Computed values

| Formula | Symmetry | Theory | Remark | Result | experimental value |
|---|---|---|---|---|---|
| Rb2Te(111)/SrMg2N2(0001) junction | - | r2SCAN+rVV10 with HSE06 band edges | - | valence band offset (film relative to the substrate) -1.38 eV; conduction band offset (film relative to the substrate) -1.80 eV | - |
| LuVO4(100)/ScVO4(100) junction | - | r2SCAN+rVV10 with HSE06 band edges | - | valence band offset (film relative to the substrate) -0.163 eV; conduction band offset (film relative to the substrate) 0.119 eV | - |
| mullite-type Bi2Ga4O9 | - | DFT (r2SCAN) | - | heat of formation -1.84 eV per atom | - |
| P63/mmc TaS2(0001) on Fm-3m ZrB12(111), fit 2 | - | r2SCAN+rVV10 | - | separation work 1.46 J/m^2; d_min (film–substrate) 1.90 Å; ΔΦ (film relative to the substrate) 0.860 eV | - |
| AuCa on top of amorphous Al2O3 | - | DFT (r2SCAN) | a learned potential made the glass; this method failed a lab check: effective work function on HfO₂ | Φm,eff 3.34 eV | - |
| InAs–AlSb heterointerface on a (001) InAs0.375P0.625 substrate | - | HSE06+SOC | - | conduction band offset (second layer relative to the first layer) 1.18 eV; valence band offset (first layer relative to the second layer) -0.285 eV; calculated band gap Eg of the first layer 0.317 eV; calculated band gap Eg of the second layer 1.21 eV | the interface of AlSb with InAs: conduction band offset 1.36 eV (in size, 298 K), valence band offset 0.13 eV (in size) |
| NaI(100) deposited on Rb2ZnCl4(001) | - | r2SCAN+rVV10 | - | separation work 0.224 J/m^2; d_min (film–substrate) 2.79 Å; potential step due to the interface dipole 0.556 eV | - |
| P-3m1 SiTe2(10-10) on Fm-3m KH(100) | - | r2SCAN+rVV10 | this method failed a lab check: work of separation | separation work 0.141 J/m^2 | - |
| alpha-Zn3P2 | P42/nmc | DFT (r2SCAN) | - | shear modulus of elasticity 39 GPa; Young's modulus of elasticity 100 GPa | Young's modulus 76.4 GPa (polycrystal, ultrasonic wave velocities) |
| RbI(110) deposited on K3As(0001) | - | r2SCAN+rVV10 | - | separation work 0.265 J/m^2; d_min (film–substrate) 3.48 Å; potential step due to the interface dipole 0.162 eV | - |
| InAs(110)/ZrSi2 interface | - | DFT (r2SCAN) | - | interfacial energy 0.109 J/m^2 | - |
| cubic Mg4Zn4TeS7 | F-43m | DFT (r2SCAN) | - | shear modulus of elasticity 25 GPa; Young's modulus of elasticity 67 GPa | - |
| Cmmm BiTi8O7(010) on Pna21 ZnCl2(100) | - | r2SCAN+rVV10 | this method failed a lab check: work of separation | separation work 0.998 J/m^2 | - |
| GaAs1−xSbx (x = 0.3125)–AlAs1−xSbx (x = 0.3125) heterointerface on a (001) AlAs0.75Sb0.25 substrate | - | HSE06+SOC | - | conduction band offset (second layer relative to the first layer) 0.299 eV; valence band offset (first layer relative to the second layer) 0.439 eV; calculated band gap Eg of the first layer 0.821 eV; calculated band gap Eg of the second layer 1.56 eV | - |
| CdCl2(0001)/InGaO3(10-10) junction, fit 3 | - | r2SCAN+rVV10 with HSE06 band edges | - | valence band offset (film relative to the substrate) -1.63 eV; conduction band offset (film relative to the substrate) -0.0605 eV | - |
| ZnO–CdxZn1−xO (x = 0.25) heterointerface on a (0001) ZnO substrate | - | HSE06+SOC | - | conduction band offset (second layer relative to the first layer) -0.549 eV; calculated band gap Eg of the first layer 2.47 eV; calculated band gap Eg of the second layer 1.86 eV | - |